1. gas-phase dissociative electron attachment e⁻ + ZrCl3(dmae) → ZrCl2(dmae) + Cl⁻, dmae: 2-dimethylaminoethoxo: PBE0-D3(BJ)//ωB97X-D3(BJ) (remark: not checked against measurements) thermochemical threshold at 0 K 1.37 eV
2. antipolar orthorhombic (Pbca) ZrO2 with In on 6.25% of the cation sites and compensating vacancies on 1.56% of the O sites, clamped to the polar phase's (001) plane at +2% biaxial strain, in its own lowest orientation, one quasi-random Zr30In2O63 cell: r2SCAN meta-GGA (remark: not checked against measurements) shortest edge length of the pseudo-cubic unit cell 4.975 angstrom, intermediate edge length of the pseudocubic cell 5.182 angstrom, longest pseudocubic axis 5.391 angstrom
3. anatase TiO2 in I41/amd, Y on Ti's site, net spin 1 μB at charge 0 and 0 μB at charge -1: HSE06 + one-dimensional multiphonon theory (remark: the same atoms are lower as another defect; the host also self-traps holes; from an extrapolated curve; near or past the s-wave limit, so it only shows fast capture; such values missed their lab check badly, and real capture can be far faster) σ$_p$(T = 300 K) for direct multiphonon capture of a hole at a defect of charge -1 1.7e-14 cm², σ$_p$(T = 150 K) for direct multiphonon capture of a hole at a defect of charge -1 3.1e-14 cm², σ$_p$(T = 450 K) for direct multiphonon capture of a hole at a defect of charge -1 1.2e-14 cm², hole trapping coefficient at room temperature via direct multiphonon emission, trap charge state -1 prior to capture 1.7e-07 cm³/s, E$_a$ of the hole-capture cross-section σ$_p$(T) around 300 K (initial charge state q = -1) -0.02 eV
4. (0001) surface of β-Si$_3$N$_4$ covered with 6.0 F/nm² and 6.0 NH/nm², ligand transfer F* + Hacac → acac* + HF, which hands acac to a top Si atom (originally bonded to 3 N and 1 F), 1.50 nm² supercell: r²SCAN+rVV10 (remark: this method missed its lab check on barriers) E$_a$ from the adsorbed state 2.02 eV, apparent activation barrier relative to the separated reactants 1.46 eV, reverse barrier height referenced to the adsorbed products 1.16 eV, overall barrier height with desorption, max(E$_j$ − E$_i$) for state j after state i 2.02 eV
5. clean GaAs (110) facet, reaction GaCl(g) → GaCl* (adsorption of a growth species), 1.35 nm² supercell: ωB97M-V//r²SCAN+rVV10 (remark: not checked against measurements) E$_{ads}$ (negative for exothermic adsorption) -0.77 eV
6. gas-phase ligand exchange PtH2(CH3)Cp + BH3 → PtH3Cp + BH2CH3: transition-state theory with Eckart tunneling on PW6B95-D3(BJ)//ωB97X-D3(BJ) (remark: not checked against measurements; a lower saddle may exist; part of the path wasn't followed, so the barrier may be higher) log10 of the high-pressure-limit rate constant (cm³ molecule⁻¹ s⁻¹) at 100 °C -21.6, log10 of the high-pressure-limit rate constant (cm³ molecule⁻¹ s⁻¹) at 200 °C -19.8, log10 of the high-pressure-limit rate constant (cm³ molecule⁻¹ s⁻¹) at 300 °C -18.6, log10 of the high-pressure-limit rate constant (cm³ molecule⁻¹ s⁻¹) at 400 °C -17.7
7. clean Cu(111) surface, one impact of a neutral 25 eV Kr atom, incidence ⊥ surface, two top-layer Cu atoms 0.71 and 1.90 Å off the incident axis, slab T = 0 K, depth from the top host atom (+ below, − above): r²SCAN molecular dynamics (remark: one trajectory, not a mean) lattice kinetic energy of the slab at time 397.5 fs 4.61 eV
8. gaseous CClBr2I, name: dibromochloroiodomethane: G0W0@ωB97X-D3(BJ)//ωB97X-D3(BJ) ionisation energy of occupied level 1, counted from the highest, degenerate levels grouped 10.0 eV, ionisation energy of occupied level 2, counted from the highest, degenerate levels grouped 10.7 eV, ionisation energy of occupied level 3, counted from the highest, degenerate levels grouped 11.0 eV, ionisation energy of occupied level 4, counted from the highest, degenerate levels grouped 11.3 eV, ionisation energy of occupied level 5, counted from the highest, degenerate levels grouped 12.4 eV, ionisation energy of occupied level 6, counted from the highest, degenerate levels grouped 15.1 eV
9. lanthanum-doped HfO$_2$ in the polar Pca2_1 phase, La on 12.5% of cation sites with compensating V_O on 3.12% of O sites, (001) film, 0% biaxial strain, Hf$_{28}$La$_4$O$_{62}$ SQS cell, homogeneous polarization switching via Pbcm with O crossing the cation planes: HSE06 on r²SCAN+rVV10 geometries (remark: includes an atom's hop to another site) theoretical E$_{gap}$ (at the transition state) 4.60 eV
10. GaN(0001) with a 3/4 ratio of F to top-layer Ga, after replacement of 5.7 N per nm² with 3 F per N, 1.05 nm² supercell: r²SCAN+rVV10 (remark: a rebuilt layer, which a real surface needn't reach; from a provisional projection; the polar slab has an unscreened field) mean ICOHP per F–Ga bond for added F coordinated to 2 Ga and lying more than 0.6 Å below at least one of them -4.53 eV, average ICOBI(F–Ga) (added F bound to 2 Ga, one or more of which sit over 0.6 Å above it) 0.39
11. amorphous In-Zn oxide (In:Zn = 2:1), Zn atom (bonded to 4 O; 3.92 Å from the defect) at interstitial H (charge -1; as H on metal; nearest metals Zn at 1.7 Å, In at 2.1 Å, In at 2.2 Å, In at 3.0 Å and In at 3.0 Å): r2SCAN meta-GGA (remark: such values missed their lab check; a learned potential made the glass; usually not the lowest form at this charge) ⁶⁷Zn quadrupolar coupling constant C_Q 22.4 MHz, asymmetry parameter of the nuclear quadrupole interaction 0.77
12. Lu-doped β-Ga$_2$O$_3$ (C2/m, 4.17% of Ga sites substituted, 1.6×10²¹ cm⁻³), uncharged dopants in a regular array, each next to 6 oxygen atoms, r2SCAN lattice as before doping, mirror-only site symmetry, SOC ignored: r2SCAN meta-GGA (remark: not checked against measurements) ΔE$_{VBM}$ (doped minus undoped, host cores aligned) -0.021 eV, spectral weight retained by the valence band edge 97 %, Lu character at the top of the valence band 0.2 %, change in CBM energy due to doping, with the host atom cores as reference 0.134 eV, spectral weight retained by the conduction band edge 96 %, Lu contribution to the conduction band minimum 1.1 %
13. diamond cubic silicon, Cl at an interstitial site, q = 0, S = 1/2, approximately C2 symmetry: HSE06 hybrid DFT (remark: the cell is far too small for this state; sensitive to the k-mesh) net spin magnetization summed over all Cl sites 0.01 electrons, net spin magnetization summed over all Si sites 0.99 electrons
14. titanium disilicide in Fddd, #70, isolated 1.24 nm thick (111) slab, a<b<c axis convention, 20 atomic layers, both sides ending in Si with the cut 0.28 Å above the next Si layer, ordered layer of adsorbed Cl (4.4 atoms/nm²) on the top surface, evaluated at 300 K for current along [10-1]: PBEsol on rescaled r²SCAN geometries (remark: not checked against measurements; for the clean film: partly reconstructed from the ideal cut) ballistic conductance relative to the clean film along the same crystal direction 0.941
15. N2H4 adsorbed on Ru(10-15) precovered with 1.8 (EtCp) per nm², 1.69 nm² cell: rev-vdW-DF2 q$_{Bader}$(ads) 0.11 e, adsorption-induced work function change -0.41 eV, maximum harmonic vibrational wavenumber of the adsorbate 3402 cm-1
16. a 4-atom Mg cluster on Ta(110), unreacted with the surface: r²SCAN+rVV10 (remark: this method missed its lab check; a larger cell may hold a lower, longer shape) energy of the heaped or upright form relative to the flat-lying form 1.47 eV
17. aqueous cleavage of the Si-O bond of Si(OH)3-OCH3 (a cluster model of deposited SiO2) by water (helped by H3PO4), 3 extra explicit H2O, [etchant] = 1 M, associative pathway: LC-ωPBE-D3(BJ)/SMD//B3LYP-D4 (remark: this method missed its lab check) free energy of the pre-reaction complex with respect to the isolated reactants at 25 °C 21.2 kJ mol⁻¹, relative Gibbs energy of TS1 (Si-O bond forming and H transfer, 25 °C, separated reactants taken as zero) 69.5 kJ mol⁻¹, Gibbs free energy of the intermediate (adduct) relative to the separated reactants at 25 °C 65.6 kJ mol⁻¹, free energy of the product complex with respect to the isolated reactants at 25 °C 18.0 kJ mol⁻¹
18. O2 adsorbed on bare amorphous HfO2, coverage 0.84 per nm², intact: HSE06-D3//r²SCAN+rVV10 (remark: not checked against measurements; one small patch, and a learned potential made the glass) electronic adsorption energy ΔE$_{ads}$, exothermic negative -0.26 eV
19. aqueous conversion of [Zr(C2H4NO2)(OH)2(H2O)3]⁺ (capped trigonal prismatic, singlet, ligand bound by 1 amine N and 1 carboxyl O) to [Zr(C2H4NO2)(OH)2(H2O)4]⁺ (dodecahedral, singlet, ligand bound by 1 amine N and 1 carboxyl O), balanced by liquid water; ligand, in any protonation state: glycinate: ωB97M-V/SMD//B3LYP-D4 with 12 explicit outer waters and a learned potential's vibrations (remark: not checked against measurements; unsure by about 10 kJ/mol) ΔG°(25 °C) 22.0 kJ mol⁻¹
20. two-atom system of uncharged Re and Ir in free space, lowest-energy electronic state found: scalar-relativistic r²SCAN ε$_{HOMO}$(R = 1 Å) -4.24 eV, ε$_{HOMO}$(R = 1.1 Å) -4.47 eV, ε$_{HOMO}$(R = 1.2 Å) -4.18 eV, ε$_{HOMO}$(R = 1.3 Å) -3.55 eV, ε$_{HOMO}$(R = 1.4 Å) -3.60 eV, ε$_{HOMO}$(R = 1.5 Å) -3.65 eV
21. gaseous InMe2(StBu), name: (tert-butanethiolato)dimethylindium: G0W0@ωB97X-D3(BJ)//ωB97X-D3(BJ) (remark: not checked against measurements) ionisation energy of occupied level 14, counted from the highest, degenerate levels grouped 22.3 eV, ionisation energy of occupied level 15, counted from the highest, degenerate levels grouped 24.0 eV, ionisation energy of occupied level 16, counted from the highest, degenerate levels grouped 24.1 eV, ionisation energy of occupied level 17, counted from the highest, degenerate levels grouped 25.7 eV
22. W in Pm-3n, Ni migration by the interstitial mechanism: r2SCAN meta-GGA (remark: not checked against measurements) solution energy at the highest saddle point, relative to bulk Ni 5.46 eV
23. 4H-silicon carbide in P6$_3$mc, #186, complex formed by a vanadium dopant on a Si site and a S dopant on a C site, 4H polytype, charge +2, spin 1/2, on the quasi-cubic site of C and the quasi-cubic site of Si, about Cs symmetry, nucleus: S with 3 Si at 2.19 to 2.20 Å and 1 V at 2.38 Å, part of the defect, 2.38 Å from the atom with the most spin: HSE06 hybrid DFT e²Qq/h of ³³S 4.21 MHz, nuclear quadrupole coupling asymmetry η 0.09, N↑ − N↓ in the atom's Voronoi cell 0.001 electrons, integrated s spin density inside the atomic PAW sphere -0.002 electrons, N$_p$↑ − N$_p$↓ in the atom's PAW sphere -0.009 electrons, d-orbital spin population in the atom's PAW sphere 0.004 electrons
24. SiH$_3$SiH$_2$SiH$_2$* on Si-terminated RhSi(011) (MnP prototype, b < a < c) at a preadsorbed F coverage of 10.1 nm⁻², supercell area of 1.58 nm²: rev-vdW-DF2 (remark: the surface itself rearranges; the layer has a lower arrangement that the search missed; may include a further rebuilding of the surface) minimum bond length from adsorbed-species silicon to surface rhodium 2.40 angstrom, minimum Si(ads)-Si(surf) bond distance 2.73 angstrom, minimum bond length from adsorbed-species hydrogen to surface rhodium 1.62 angstrom, largest Si-H bond length inside the adsorbate 1.80 angstrom, largest Si-Si bond length inside the adsorbate 2.39 angstrom
25. cubic SrTiO3 (Pm-3m) with Ce on 6.25% of the Sr sites (1.0×10²¹ cm⁻³), periodic array of neutral dopants, at the undoped r2SCAN lattice, no spin-orbit coupling: r2SCAN meta-GGA (remark: not checked against measurements; forms that distort the whole host were lower) mean energy of the second-lowest minority-spin Ce f level in the conduction band (above the valence band edge) 4.93 eV, bottom of the second-lowest minority-spin Ce f level in the conduction band (above the valence band edge) 4.92 eV, top of the second-lowest minority-spin Ce f level in the conduction band (above the valence band edge) 4.94 eV, filling of the second-lowest minority-spin Ce f level in the conduction band 0.0 %, share on Ce of the second-lowest minority-spin Ce f level in the conduction band 90 %
26. amorphous InGaZnO_x (In/Ga/Zn molar ratio 1/4/1), O atom (neighbours Ga at 1.85 Å (which has 4 O), Zn at 1.89 Å (4 O), In at 2.05 Å (5 O); 3.82 Å from the defect) at an O vacancy (charge +2; the missing O was bonded to 1 In and 2 Ga; nearest metals Ga at 1.7 Å, Ga at 2.1 Å, In at 2.8 Å, Zn at 3.0 Å and Ga at 3.4 Å), smeared by 1 eV, energy axis anchored to the peak position measured for ZnO: LAK with a full core hole on r²SCAN geometries (remark: such values missed their lab check; a learned potential made the glass) onset energy of the oxygen K-edge NEXAFS spectrum at the 0.25 Mb level 531.57 eV, E$_{centroid}$ (O K-edge XAS, 528–548 eV) 538.91 eV, X-ray absorption peak energy E$_p$ (O K edge, 1st of 4 peaks) 533.0 eV, absorption peak position E$_{peak}$ at the O K edge (peak 2 of 4) 534.5 eV, energy of the 3rd of 4 peaks in the O K-edge XAS spectrum 540.4 eV, E$_{peak}$ (O K-edge XAS, peak 4 of 4) 542.2 eV
27. amorphous Ga-Zn-O with Ga:Zn = 2:1, O atom (bonded to 2 Ga and 1 Zn; 2.87 Å from the defect) at an O vacancy holding one H (charge -1; as H on metal; the missing O was bonded to 3 Ga; nearest metals Ga at 1.5 Å, Ga at 2.0 Å, Zn at 2.7 Å, Ga at 2.8 Å and Zn at 3.4 Å): r2SCAN meta-GGA (remark: not checked against measurements; a learned potential made the glass; metals trap two of the electrons; without the cell's charged background, about 0.2 eV higher per unit of positive charge; with the core hole its sign may differ) initial-state O 1s core-level binding energy shift relative to the O average in the defect-free film -0.33 eV, initial-state contribution to the O 1s binding energy shift, referenced to the same atom with no defect present -0.12 eV
28. one Se atom on free-standing monolayer h-BN with a 21.8° tilt boundary of pentagons and heptagons, with B-B bonds, the relaxed defect's two sides differ, and one is called the upper, where it lands from below: HSE06-D3(BJ) on r²SCAN+rVV10 geometries (remark: the gap may be that of the cell's other boundary) theoretical band gap at Γ for a periodic sheet of 96 atoms 3.58 eV
29. surface reaction CH$_3$OH(ads) → CH$_3$(ads) + OH(ads) on C$_6$H$_6$-covered Mo(110) (1.7 C$_6$H$_6$ per nm²), supercell area of 1.75 nm²: rev-vdW-DF2 (remark: this method missed its lab check on clean surfaces' barriers; the program warned about an electronic state) activation energy from the adsorbed reactant 0.97 eV, reverse activation barrier from the separately adsorbed products 2.83 eV
30. amorphous Ga-Zn-O with Ga:Zn = 5:1, Ga atom (with a share of the trapped electrons; neighbours O at 1.87, 1.88 and 1.90 Å; nearest metal Ga at 2.46 Å; 1.63 Å from the defect) at an O vacancy (charge 0; the missing O was bonded to 3 Ga; nearest metals Ga at 1.5 Å, Ga at 1.6 Å, Ga at 2.1 Å, Ga at 3.6 Å and Ga at 3.7 Å): r²SCAN ΔSCF (remark: not checked against measurements; a learned potential made the glass) Ga 2p chemical shift in binding energy, referenced to the average of all Ga sites in the defect-free film -0.33 eV
31. amorphous InGaZnO_x (In/Ga/Zn molar ratio 1/2/1), In atom (bonded to 5 O at 2.00 to 2.39 Å), quenched sample no. 5, free of defects: HSE06 on r²SCAN geometries (remark: such values missed their lab check, which had only other elements; a learned potential made the glass; the sign means little, as η is near 1) ¹¹⁵In NQCC (C_Q) 429 MHz
32. N$_2$ on EtCp-precovered Ir(111) (1.9 EtCp/nm²), supercell area of 1.61 nm²: rev-vdW-DF2 q$_{Bader}$(ads) -0.28 e, adsorption-induced work function change 0.11 eV, maximum harmonic vibrational wavenumber of the adsorbate 2084 cm-1